Computed values

According to r2SCAN+rVV10, a single H2 molecule on a pristine freestanding hexagonal SiO2 bilayer (at its minimum within the opening) has a widening of the pore, nearest-O in-plane shift away from the guest, averaged of 0.01 Å and a widening of the pore, nearest-Si in-plane shift away from the guest, averaged of 0.00 Å.

At the r2SCAN+rVV10 level, a single helium atom on a perfect, unsupported hexagonal SiO2 double layer (at its minimum within the opening) shows a widening of the pore, nearest-O in-plane shift away from the guest, averaged of 0.01 Å and a widening of the pore, nearest-Si in-plane shift away from the guest, averaged of 0.00 Å.

At the r2SCAN+rVV10 level, one Ne atom on free-standing monolayer 1T-HfS2 with one S vacancy in the upper face (at the maximum of the minimum-energy path through the sheet) shows a widening of the pore, nearest-Hf in-plane shift away from the guest, averaged of 0.02 Å.